First-principles data

Calculations on the (11-20) surface of Sr2CuGa [R3m] (6.5 Å film) with DFT (r2SCAN) yield a density of states within about 0.2 eV of the Fermi level of 0.859 states/eV per atom.
With DFT (PBEsol), we obtain for AlTiSiN [P63mc] a density of states within about 0.2 eV of the Fermi level of 0.597 states/eV per atom.
Calculations on HfZrVS6 [R3] with rMS-RPBEl (remark: doubtful: the cells may be in different spin or electronic states, so their differences needn't come from the stated change) yield a density of states within about 0.2 eV of the Fermi level of 0.524 states/eV per atom, a spin polarisation near the Fermi level of 97.52 % and a largest spin moment on one atom of 1.208 μB.
Calculations on the (100) face of Ta3W2Mo2 [P-1] (film thickness 8.1 Å) with hybrid DFT (HSE06) yield a density of states within about 0.2 eV of the Fermi level of 0.607 states/eV per atom.
With r2SCAN+rVV10, we obtain for AlB2-type BaGa2 a density of states within about 0.2 eV of the Fermi level of 0.567 states/eV per atom and a mean Fermi velocity of 3.329 10⁵ m/s.
Calculations on the (100) face of YNbSi [I4/mmm] (film thickness 7.9 Å) with DFT (r2SCAN) yield a density of states within about 0.2 eV of the Fermi level of 1.123 states/eV per atom.
With DFT (PBEsol), we obtain for the (001) surface of VPd2NiGe2 [P21/m] (21.6 Å film) a density of states within about 0.2 eV of the Fermi level of 0.623 states/eV per atom, a spin polarisation near the Fermi level of 14.30 % and a largest spin moment on one atom of 1.722 μB.
Calculations on a (0001)-oriented film of MnIr2Al4 (slab thickness of about 13 Å, surface indexed in the ordered cell) with DFT-LDA yield a density of states within about 0.2 eV of the Fermi level of 0.575 states/eV per atom, a spin polarisation near the Fermi level of -45.09 % and a largest spin moment on one atom of 2.837 μB.
Calculations on the (11-20) surface of Mn4AuC2As [P-6m2] (5.9 Å film) with DFT (r2SCAN) yield a density of states within about 0.2 eV of the Fermi level of 0.482 states/eV per atom, a spin polarisation near the Fermi level of -12.10 % and a largest spin moment on one atom of 3.489 μB.
Calculations on the (10-10) face of ZrTiSn [P-62m] (film thickness 6.4 Å) with DFT-LDA yield a density of states within about 0.2 eV of the Fermi level of 1.807 states/eV per atom.
With BLYP, we obtain for a (100)-oriented film of W2RuNi (thickness ≈ 8 Å, indexed as {110} in the underlying tetragonal cell, Ir substituted for the outermost Ni) a density of states within about 0.2 eV of the Fermi level of 1.018 states/eV per atom.
With DFT (PBEsol), we obtain for the (110) surface of Pt5Au [P4/mmm] (7.9 Å film) a density of states within about 0.2 eV of the Fermi level of 1.476 states/eV per atom.